compound; symmetry; lab value; theory; heat of formation [eV atom⁻¹]
BaSn₃; P6₃/mmc; formation enthalpy -194.6 kJ/mol; r²SCAN; -0.49